DFT results

Within WC, Al2In2NPAs2 (space group #25) (remark: doubtful: it includes the strain energy of another functional's geometry) is found to have a ΔEf of -0.26 eV atom⁻¹. Within PBEsol, a (001)-oriented surface of Zr3Sn (space group #63) (slab thickness = 5.1 Å) is found to have a surface energy of 1.58 J m-2. Within r2SCAN, a neutral Pb vacancy (site 3 of 4) in Pb4Cd3SnSe8 (space group #6) (32 atoms per supercell) is found to have an average displacement of first-nearest-neighbor atoms away from the defect site of -0.047 Å and a maximum change in position of a host atom of 0.538 Å. A Co substitutional on Ca in cubic CaSiO3 perovskite (site fraction 1/7) was studied in r2SCAN, where its net spin magnetisation per cell equals 3 μ_B and its largest local spin magnetic moment μ_spin equals 2.703 μ_B. A vanadium substitutional on Ti (site 1 of 3) in ZrTi3Pt4Si4 (space group #6) (site fraction 1/6) was studied in SevenNet-l3i5 (machine-learned potential), where its ΔE_sub equals 1.12 eV. Within HSE06, a (100)-oriented surface of BaPt4Si4 (space group #87) (slab thickness = 4.2 Å) is found to have a density of states N(E) averaged over approximately EF ± 0.2 eV of 0.432 states/eV per atom. Mn substituting for Si in 1T-SiTe2 (space group P-3m1) (1 in 9) was studied in r2SCAN+rVV10, where its lattice parameter along the a axis equals 3.779 Å, its c-axis lattice parameter equals 6.771 Å, its average distance from the dopant site to its 6 nearest neighbors equals 2.685 Å and its per-atom volume change ΔV/V0 equals -0.007 %. TaRh4 (space group I4/mmm) was studied in PBEsol, where its bulk modulus B equals 274 GPa. Within r2SCAN, a (11-20)-oriented surface of Zr4SnPN2 (space group #187) (slab thickness = 8.3 Å) is found to have a ⟨dNN⟩ of 2.343 Å, a vertical distance between the film's topmost and bottommost nuclei of 7.273 Å and a shortest interatomic contact of 2.132 Å. The neutral B interstitial in La2Nb2O5S2 (space group #139) (33 atoms per supercell) was studied in PBEsol, where its density of states N(E) averaged over approximately EF ± 0.4 eV equals 0.110 states/eV per atom. Within PET-OMat-S (machine-learned potential), Y3BiTe2 (space group C2/m) is found to have a bulk modulus B of 57 GPa. A Br substitutional on O (site 2 of 5) in Li4MoO5 (space group #2) (site fraction 1/20) was studied in PBEsol, where its ΔE_sub equals 3.62 eV.